Calculated properties

According to PBEsol ΔSCF on r2SCAN+rVV10 geometries, an F atom (bonded to Si, and to Hf of the surface) of intact adsorbed SiF4 on amorphous HfO₂ with 6.7 OH groups/nm² (adsorbed at a surface density of 0.84 × 10¹⁴ per cm²) (remark: not checked against measurements; one small patch, and a learned potential made the glass) has a ΔEB(F 1s) relative to Si-bonded F in SiF₄ gas of -4.39 eV.
According to r2SCAN ΔSCF, the F_O–Fᵢ center in α-quartz SiO₂ (charge 0, atom: F with 1 Si at 1.59 Å, part of the defect, the higher in binding energy of 2 such) (remark: such values missed their lab check, which had only other elements) has a F 1s XPS chemical shift vs. F on the O site (q = +1) of -3.75 eV, an initial-state term of ΔEB(F 1s) (reference: F on the O site, defect charge +1) of -3.90 eV and a final-state contribution to the F 1s core-level shift relative to F on the O site in charge state +1 of 0.15 eV.
According to PBEsol ΔSCF on r2SCAN+rVV10 geometries, an F atom (bonded to Si, and to Al of the surface; F-Si 1.81 Å, F-surface Al 1.76 Å; one of 2 alike) of intact adsorbed SiF4 on amorphous Al2O3 with 7.2 F per nm² (coverage 0.90 per nm²) (remark: not checked against measurements; one small patch, and a learned potential made the glass; the surface is metastable, as it has a lower form; at best metastable, as a reacted form is lower; a bond of the surface opens) has a ΔEB(F 1s) relative to Si-bonded F in SiF₄ gas of -0.55 eV.
At the PBEsol ΔSCF on r2SCAN+rVV10 geometries level, an F atom (bonded to W; F-W 1.86 Å) of intact adsorbed WF6 on bare Ru(0001) (coverage 0.99 per nm²) (remark: not checked against measurements) shows a chemical shift of the fluorine 1s binding energy relative to fluorine bonded to tungsten in WF₆ vapour, corrected by adding the work function of the adsorbate-free surface of -4.22 eV.
At the r2SCAN ΔSCF on r2SCAN+rVV10 geometries level, an F atom (bonded to Si of the surface; accepting an H bond from O; one of 2 alike) of reacted XeF2 (split into Xe (with no bond to the surface) and 2 × F (on Si)) on Si(100)-(2×1) with every dimer capped by one OH and one H, the OH groups aligned on one side of the row (adsorbed at a surface density of 0.85 × 10¹⁴ per cm²) (remark: not checked against measurements; other products may be lower) shows a ΔEB(F 1s) relative to Xe-bonded F in XeF₂ gas of -1.33 eV, a F 1s BE shift, initial-state part (reference: F bonded to Xe in gas-phase XeF₂) of -0.07 eV and a screening contribution to the F 1s binding energy shift with respect to F bound to Xe in gaseous XeF₂ of -1.26 eV.